orthorhombic La2Al3 (Fdd2, orthorhombic) by r2SCAN → minimum Al–Al interatomic distance 2.73 Å, nearest-neighbour bond length d(La–Al) 3.24 Å
monoclinic NiC4O4·4H2O (C2/c, monoclinic) by r2SCAN+U+rVV10 → electron effective mass along c 1.4 m₀, electron effective mass along [010] 9.1 m₀, electron effective mass perpendicular to the bc plane 21 m₀
rhombohedral Rb2Pa(BO3)2 (R-3m, rhombohedral) by HSE06 → computed min. direct gap 2.90 eV
tetragonal Ba5Y8Ni4O21 (I4/m, tetragonal) by r2SCAN+U → C11 235 GPa, C12 78.4 GPa, C13 71.7 GPa, C33 291 GPa, C44 54.9 GPa, C66 62.5 GPa